Calculated properties

| crystal | system | functional | remark | result |
|---|---|---|---|---|
| pristine Ru(0001) | Cl atom (in Cl2MoO; bonded to Mo) of the adsorbed product of the step MoO2Cl2 → MoOCl2* + O*, at a coverage of 0.99/nm² | r2SCAN ΔSCF on r2SCAN+rVV10 geometries | its lab check passed, but had no case like this; the product may have lower forms | Fermi-referenced Cl 2p3/2 XPS binding energy calibrated to a single measured peak 198.05 eV |
| bare Si(100), with buckled dimers (p(2×2)) | Cl atom (bonded to Zr; one of 2 alike) of intact adsorbed ZrCl4, coverage 0.85 per nm² | HSE06 ΔSCF on r2SCAN+rVV10 geometries | its lab check passed, but had no case like this; partly dissociated, with a bond stretched by over 18%; at best metastable, as a reacted form is lower | Cl 2p3/2 core ionization energy (relative to the vacuum level of the surface with no adsorbate, calibrated using one experimental peak) 203.10 eV |
| bare a-InGaZnO4 surface | Cl atom (bonded to Al) of intact adsorbed AlCl3, at a coverage of 0.86/nm² | r2SCAN ΔSCF on r2SCAN+rVV10 geometries | its lab check passed, but had no case like this; one small patch, and a learned potential made the glass | Cl 2p3/2 core ionization energy (relative to the vacuum level of the surface with no adsorbate, calibrated using one experimental peak) 204.30 eV |
| pristine Ir(111) | Cl atom (bonded to 3 Ir of the surface) of reacted SiCl4 (split into Cl3Si (on Ir) and Cl (on Ir)), at a coverage of 0.98/nm² | PBEsol ΔSCF on r2SCAN+rVV10 geometries | its lab check passed, but had no case like this; other products may be lower | Fermi-referenced Cl 2p3/2 XPS binding energy calibrated to a single measured peak 198.89 eV |